Calculated properties

In4NPAs2 (P-4m2, tetragonal) / r2SCAN meta-GGA / formation energy: -0.19 eV/atom
Zn2HgCd2Te5 (R3m, rhombohedral) / r2SCAN meta-GGA / calculated smallest direct gap: 0.674 eV
Bi2SbGaTe6 (R3m, rhombohedral) / DFT-LDA (remark: doubtful: it includes the strain energy of another functional's geometry) / formation energy: -0.15 eV/atom
carbon diselenide (CSe2) (Cmce, orthorhombic), at 6 gigapascals / HSE06 hybrid DFT / calculated smallest direct gap: 1.681 eV